First-principles data

hybrid DFT (HSE06) gives CoRu2Sb (Fm-3m, cubic) a volume of 14.4 Å³/atom.
PET-OMAD-S (machine-learned potential) gives Ga3Al2N4P (R3m) (+1.2% uniaxial strain along [0001]) a volume of 12.5 Å³/atom.